MACE-MPA-0+D3(BJ) (machine-learned potential) run on bismuth gallium nitride BiGa2N3 (Imm2) (remark: doubtful: the cell is unstable against strain in DFT) finished: bulk modulus = 133 GPa
MACE-MPA-0 (machine-learned potential) run on CGe7 (Cm) finished: bulk modulus = 71 GPa
DFT (PBEsol) run on zinc-blende tin monocarbide finished: bulk modulus = 135 GPa
EAM (force field) run on aluminium (Al) (Fm-3m), started as I4/mmm finished: bulk modulus = 78 GPa [experiment: bulk modulus 75.2 GPa]
r2SCAN meta-GGA run on scandium bismuth aluminum oxide ScBi2AlO6 (P-6m2) finished: bulk modulus = 160 GPa
DFT (PBE) run on Cu2ScAlO4 (P-1), on the lattice of Cu2InAlO4 finished: bulk modulus = 122 GPa
EAM (force field) run on FeCoPt intermetallic (P3m1) finished: bulk modulus = 177 GPa
SevenNet-l3i5 (machine-learned potential) run on scandium ruthenium iron oxide ScRuFe2O6 (R3) finished: bulk modulus = 171 GPa
MACE-MPA-0 (machine-learned potential) run on MoFe2Al intermetallic (I4/mmm) (remark: doubtful) finished: bulk modulus = 212 GPa
DFT (PBE) run on copper aluminum gallium oxide Cu2AlGaO4 (P-3m1) finished: bulk modulus = 159 GPa
PET-OMat-S (machine-learned potential) run on RuNiAl2 intermetallic (P4/mmm) finished: bulk modulus = 170 GPa
DFT (PBE) run on ruthenium iridium oxide Ru3IrO8 (Cmmm) finished: bulk modulus = 260 GPa
DFT (PBEsol) run on B3NP2 (Imm2) finished: bulk modulus = 207 GPa
SevenNet-l3i5 (machine-learned potential) run on TaNb2WRu2 intermetallic (P4mm) finished: bulk modulus = 200 GPa
revPBE run on face-centered cubic platinum finished: bulk modulus = 237 GPa [experiment: bulk modulus 273 GPa (300 K, isothermal, fitted with high-temperature data, X-ray diffraction compression)]
MACE-MPA-0 (machine-learned potential) run on LiMg2Hg (Fm-3m) finished: bulk modulus = 39 GPa
PET-MAD-S 1.6 (machine-learned potential) run on caesium iodide (CsI) (Pm-3m), on the lattice of TlI finished: bulk modulus = 34 GPa [experiment: unstrained CsI (phase not stated): bulk modulus 12.6 GPa (298 K, adiabatic, from single-crystal elastic constants, ultrasonic)]
DFT (PBEsol) run on V4CN3 (Pm-3m) finished: bulk modulus = 341 GPa
SevenNet-0 (machine-learned potential) run on ScAlTa2O8 (Imm2) finished: bulk modulus = 197 GPa
MACE-MPA-0+D3(BJ) (machine-learned potential) run on half-Heusler GeNiTi finished: bulk modulus = 149 GPa
DFT (PBE) run on silver(I) metaphosphate (AgPO3) (Fd-3m) finished: bulk modulus = 198 GPa
rev-vdW-DF2 run on body-centered cubic elemental potassium finished: bulk modulus = 4 GPa [experiment: bulk modulus 3.2 GPa (isothermal)]
DFT-LDA run on Mo3Ag intermetallic (Pm-3n) finished: bulk modulus = 261 GPa
SevenNet-l3i5 (machine-learned potential) run on CaZn5O6 (P-4m2) finished: bulk modulus = 118 GPa